Computed values

| formula | symmetry | system | theory | density of states within about 0.2 eV of the Fermi level [states/eV per atom] | mean Fermi velocity [10⁵ m/s] | energy relative to the unstrained cell [meV/atom] | mean in-plane stress, positive in tension [GPa] |
|---|---|---|---|---|---|---|---|
| B2 AuZn | Pm-3m, No. 221 | -3.6% biaxial strain in the (001) plane, other dimensions held | DFT (PBEsol) | 0.221 | 15.44 | 42.68 | -13.16 |